{"formula": "Au2 Ca1", "sg": "Imma", "xc": "r2SCAN + spin-orbit coupling + Boltzmann transport", "remark": "the same calculation in r2SCAN missed its lab check", "a-axis phonon-limited resistivity at 673 K [μΩ cm]": 23.3, "phonon-limited electrical resistivity along b at 673 K [μΩ cm]": 43.0, "ρ_ph along the c axis at 673 K [μΩ cm]": 29.7, "phonon-limited electrical resistivity at 673 K, averaged over directions [μΩ cm]": 30.0}